First-principles data

When the reaction O-H* + MoO2Br2 → O-MoO2Br* + HBr at a full inhibitor layer of bis(dimethylamino)dimethylsilane (bound by SiMe2(NMe2)2 + H* → SiC4H12N* + C2H7N; 2.1 per nm²), less one molecule per cell, on amorphous SiO2 with 4.1 OH/nm² (1.45 nm² cell, gas at 10 Pa) is calculated with transition-state theory on HSE06-D3(BJ)//r2SCAN+rVV10 (remark: not checked against measurements; a higher saddle may lie on the way; an unconfirmed saddle; one patch of a glass that a learned potential made; the reference layer relaxed to a lower form; the slab has a lower form; with estimated vibrations), the Ea(from adsorbed state, 400 °C) in the Arrhenius rate law is 0.73 eV, the log10(k/s⁻¹) from the adsorbed state at 400 °C is 7.5, the base-10 logarithm of the reverse rate coefficient in s⁻¹ at 400 °C is 10.0 and the lg of the reactive collision probability at the surface at 400 °C is -4.5.